KHSO4·H2O [P1, No. 1]
functional: r2SCAN+rVV10
calculated least direct gap: 6.45 eV

KYSiS4 [P21]
functional: hybrid DFT (HSE06)
calculated least direct gap: 3.92 eV

ScHoO2Cl2 [Pmmn, No. 59]
functional: hybrid DFT (HSE06)
remark: 4f levels left out
calculated least direct gap: 4.54 eV

GaBiO3 [Cm, No. 8]
functional: hybrid DFT (HSE06)
calculated least direct gap: 3.93 eV

YLuF6 [P-3, No. 147]
functional: hybrid DFT (HSE06)
calculated least direct gap: 10.70 eV

LaHSe [P6_3/mmc, No. 194]
functional: HSEsol
calculated least direct gap: 2.78 eV
density: 6.37 g/cm³
energy above competing phases: -112 meV/atom

Cs5At4Cl [P4/mmm, No. 123]
functional: hybrid DFT (HSE06)
calculated least direct gap: 4.05 eV

NaSrCl3 [R-3]
functional: hybrid DFT (HSE06)
calculated least direct gap: 6.69 eV